DFT results

1. GaN (gallium nitride), defect pair of Cd substituting for Ga and Mn substituting for Ga, charge 0, spin 3/2, about Cs symmetry, nucleus: Ga with 4 N at 1.94 to 1.95 Å, 3.22 Å from the atom with the most spin, mean of 2 alike: r²SCAN on HSE06 geometries quadrupole coupling eQVzz/h of ⁶⁹Ga 4.08 MHz, net spin on the atom (in its Voronoi cell) 0.015 electrons